DFT results

orthorhombic lanthanum dititanate (space group Cmc21), +3% biaxial strain in (001), no Poisson relaxation by DFT (PBEsol) → electron effective mass m* 1.66 m₀
WCd2ZnN4 (space group Pc), biaxially strained by +1.5% in the (001) plane by GLLB-SC → electron effective mass m* 0.68 m₀